Simulation summary

We ran r2SCAN + Boltzmann transport with a constant mean free path on nickel monophosphide (space group Pbca) (relaxed using the r2SCAN functional, a the shortest axis and b the longest) (remark: not checked against measurements) and found that its transverse Lorentz-force magnetoresistance Δρ/ρ (mean over three axes, B × MFP = 100 T nm) is 1.5 %, its transverse Lorentz-force magnetoresistance Δρ/ρ (mean over three axes, B × MFP = 1000 T nm) is 65 %, its longitudinal orbital MR ratio [ρ(B) − ρ(0)]/ρ(0) at Bℓ = 100 T nm, three-axis mean is 0.46 % and its longitudinal orbital MR ratio [ρ(B) − ρ(0)]/ρ(0) at Bℓ = 1000 T nm, three-axis mean is 9.7 %.

When L12 LaTl3 (space group Pm-3m) (r2SCAN structure) is calculated with r2SCAN + Boltzmann transport with a constant mean free path (remark: not checked against measurements), the transverse Lorentz-force magnetoresistance Δρ/ρ (mean over three axes, B × MFP = 100 T nm) is 3.8 %, the transverse Lorentz-force magnetoresistance Δρ/ρ (mean over three axes, B × MFP = 1000 T nm) is 60 %, the longitudinal orbital MR ratio [ρ(B) − ρ(0)]/ρ(0) at Bℓ = 100 T nm, three-axis mean is 2.1 % and the longitudinal orbital MR ratio [ρ(B) − ρ(0)]/ρ(0) at Bℓ = 1000 T nm, three-axis mean is 32 %.

When V₃PN (space group Cmcm) (relaxed using the r2SCAN functional, a the shortest axis and b the longest) is calculated with r2SCAN + Boltzmann transport with a constant mean free path (remark: not checked against measurements), the transverse Lorentz-force magnetoresistance Δρ/ρ (mean over three axes, B × MFP = 100 T nm) is 1.7 %, the transverse Lorentz-force magnetoresistance Δρ/ρ (mean over three axes, B × MFP = 1000 T nm) is 44 %, the longitudinal orbital MR ratio [ρ(B) − ρ(0)]/ρ(0) at Bℓ = 100 T nm, three-axis mean is 0.55 % and the longitudinal orbital MR ratio [ρ(B) − ρ(0)]/ρ(0) at Bℓ = 1000 T nm, three-axis mean is 13 %.

We ran PBEsol + Boltzmann transport with a constant mean free path on SrNi₅P₃ (space group Cmcm) (relaxed using the r2SCAN functional, a the shortest axis and b the longest) (remark: not checked against measurements) and found that its transverse Lorentz-force magnetoresistance Δρ/ρ (mean over three axes, B × MFP = 100 T nm) is 2.5 %, its transverse Lorentz-force magnetoresistance Δρ/ρ (mean over three axes, B × MFP = 1000 T nm) is 61 %, its longitudinal orbital MR ratio [ρ(B) − ρ(0)]/ρ(0) at Bℓ = 100 T nm, three-axis mean is 1.2 % and its longitudinal orbital MR ratio [ρ(B) − ρ(0)]/ρ(0) at Bℓ = 1000 T nm, three-axis mean is 17 %.

We ran HSE06 + Boltzmann transport with a constant mean free path on YCBr (space group C2/m) (r2SCAN structure, axes b < a < c) (remark: not checked against measurements; without dispersion, so weakly bound layers or chains may lie too far apart) and found that its transverse Lorentz-force magnetoresistance Δρ/ρ (mean over three axes, B × MFP = 100 T nm) is 0.77 %, its transverse Lorentz-force magnetoresistance Δρ/ρ (mean over three axes, B × MFP = 1000 T nm) is 40 %, its longitudinal orbital MR ratio [ρ(B) − ρ(0)]/ρ(0) at Bℓ = 100 T nm, three-axis mean is 0.48 % and its longitudinal orbital MR ratio [ρ(B) − ρ(0)]/ρ(0) at Bℓ = 1000 T nm, three-axis mean is 18 %.

When LuPdIn (space group P6̄2m) (r2SCAN-relaxed structure) is calculated with r2SCAN+SOC + Boltzmann transport with a constant mean free path (remark: not checked against measurements), the transverse Lorentz-force magnetoresistance Δρ/ρ (mean over three axes, B × MFP = 100 T nm) is 2.2 %, the transverse Lorentz-force magnetoresistance Δρ/ρ (mean over three axes, B × MFP = 1000 T nm) is 51 %, the longitudinal orbital MR ratio [ρ(B) − ρ(0)]/ρ(0) at Bℓ = 100 T nm, three-axis mean is 0.83 % and the longitudinal orbital MR ratio [ρ(B) − ρ(0)]/ρ(0) at Bℓ = 1000 T nm, three-axis mean is 14 %.

We ran r2SCAN + Boltzmann transport with a constant mean free path on NbIr3 (space group Pm-3m) (r2SCAN structure) (remark: not checked against measurements) and found that its transverse Lorentz-force magnetoresistance Δρ/ρ (mean over three axes, B × MFP = 100 T nm) is 0.41 %, its transverse Lorentz-force magnetoresistance Δρ/ρ (mean over three axes, B × MFP = 1000 T nm) is 23 %, its longitudinal orbital MR ratio [ρ(B) − ρ(0)]/ρ(0) at Bℓ = 100 T nm, three-axis mean is 0.064 % and its longitudinal orbital MR ratio [ρ(B) − ρ(0)]/ρ(0) at Bℓ = 1000 T nm, three-axis mean is 1.2 %.

We ran PBEsol + Boltzmann transport with a constant mean free path on La₄B₂CI₅ (space group C2/m) (r2SCAN-optimized geometry with lattice parameters b < c < a) (remark: not checked against measurements; without dispersion, so weakly bound layers or chains may lie too far apart) and found that its transverse Lorentz-force magnetoresistance Δρ/ρ (mean over three axes, B × MFP = 100 T nm) is 2.4 %, its transverse Lorentz-force magnetoresistance Δρ/ρ (mean over three axes, B × MFP = 1000 T nm) is 130 %, its longitudinal orbital MR ratio [ρ(B) − ρ(0)]/ρ(0) at Bℓ = 100 T nm, three-axis mean is 1.8 % and its longitudinal orbital MR ratio [ρ(B) − ρ(0)]/ρ(0) at Bℓ = 1000 T nm, three-axis mean is 33 %.

We ran LAK + Boltzmann transport with a constant mean free path on PbTaSe₂ (space group P6̄m2) (r2SCAN-relaxed structure) (remark: not checked against measurements; the lattice has imaginary phonons at 295 K in one or more functionals) and found that its transverse Lorentz-force magnetoresistance Δρ/ρ (mean over three axes, B × MFP = 100 T nm) is 0.50 %, its transverse Lorentz-force magnetoresistance Δρ/ρ (mean over three axes, B × MFP = 1000 T nm) is 19 %, its longitudinal orbital MR ratio [ρ(B) − ρ(0)]/ρ(0) at Bℓ = 100 T nm, three-axis mean is 0.12 % and its longitudinal orbital MR ratio [ρ(B) − ρ(0)]/ρ(0) at Bℓ = 1000 T nm, three-axis mean is 1.5 %.

We ran r2SCAN + Boltzmann transport with a constant mean free path on AuTlSb (space group Pna2₁) (r2SCAN-optimized geometry with lattice parameters c < a < b) (remark: not checked against measurements; without dispersion, so weakly bound layers or chains may lie too far apart) and found that its transverse Lorentz-force magnetoresistance Δρ/ρ (mean over three axes, B × MFP = 100 T nm) is 4.2 %, its transverse Lorentz-force magnetoresistance Δρ/ρ (mean over three axes, B × MFP = 1000 T nm) is 130 %, its longitudinal orbital MR ratio [ρ(B) − ρ(0)]/ρ(0) at Bℓ = 100 T nm, three-axis mean is 1.4 % and its longitudinal orbital MR ratio [ρ(B) − ρ(0)]/ρ(0) at Bℓ = 1000 T nm, three-axis mean is 13 %.

When CsCl-type LuHg (r2SCAN-relaxed structure) is calculated with r2SCAN + Boltzmann transport with a constant mean free path (remark: not checked against measurements), the transverse Lorentz-force magnetoresistance Δρ/ρ (mean over three axes, B × MFP = 100 T nm) is 1.1 %, the transverse Lorentz-force magnetoresistance Δρ/ρ (mean over three axes, B × MFP = 1000 T nm) is 24 %, the longitudinal orbital MR ratio [ρ(B) − ρ(0)]/ρ(0) at Bℓ = 100 T nm, three-axis mean is 0.18 % and the longitudinal orbital MR ratio [ρ(B) − ρ(0)]/ρ(0) at Bℓ = 1000 T nm, three-axis mean is 3.7 %.

We ran HSE06 + Boltzmann transport with a constant mean free path on LuCuSn (space group P63mc) (r2SCAN structure) (remark: not checked against measurements) and found that its transverse Lorentz-force magnetoresistance Δρ/ρ (mean over three axes, B × MFP = 100 T nm) is 0.97 %, its transverse Lorentz-force magnetoresistance Δρ/ρ (mean over three axes, B × MFP = 1000 T nm) is 65 %, its longitudinal orbital MR ratio [ρ(B) − ρ(0)]/ρ(0) at Bℓ = 100 T nm, three-axis mean is 0.15 % and its longitudinal orbital MR ratio [ρ(B) − ρ(0)]/ρ(0) at Bℓ = 1000 T nm, three-axis mean is 5.3 %.